{"formula": "bare Mo(110) versus amorphous Si3N4 with 4.3 NH2 and 4.3 NH per nm²", "case": "initial uptake of bis(ethylbenzene)molybdenum after the inhibitor (dimethylamino)trimethylsilane (100 Pa; a layer with a one-molecule gap in each cell wherever it stays), precursor at 10 Pa", "xc": "transition-state theory on r2SCAN+rVV10 (no better than guessing on published processes)", "remark": "this method missed its lab check on sticking probabilities; first steps on ideal surfaces, not a film's selectivity; one patch of a glass that a learned potential made; the slab has a lower form; this approach missed its lab check on selectivity; uptake on Mo(110) may be too high; uptake on Si3N4 is rough", "log10 of the ratio of the uptake rate on Mo(110) to that on Si3N4 at 150 °C": 18.2, "log10 of the ratio of the uptake rate on Mo(110) to that on Si3N4 at 250 °C": 16.1, "log10 of the ratio of the uptake rate on Mo(110) to that on Si3N4 at 350 °C": 14.6}